First-principles data

In4Ga2P3Sb2As (Cm)
functional: PBEsol+D3(BJ)
remark: doubtful: it includes the strain energy of another functional's geometry
alloy formation enthalpy from the Cm parent compounds In4Ga2P3Sb3 and In4Ga2P3As3: 8.345 meV atom⁻¹

In4Ga2P3SbAs2 (Cm)
functional: HSE06
remark: doubtful: it includes the strain energy of another functional's geometry
alloy formation enthalpy from the Cm parent compounds In4Ga2P3Sb3 and In4Ga2P3As3: 11.45 meV atom⁻¹